bare monoclinic HfO2(-111), Cl atom (in Cl5W; bonded to W; Cl-W 2.34 Å) of reacted WCl6 (split into Cl5W (on Hf and O) and Cl (on Hf)), coverage 0.76 per nm²; HSE06 ΔSCF on r2SCAN+rVV10 geometries (remark: its lab check passed, but had no case like this; other products may be lower; less sure, as electrons probably drifted into a level that the hole pulls down); Cl 2p3/2 BE (vs. E_vac of the adsorbate-free surface, one-point calibration to experiment) 203.83 eV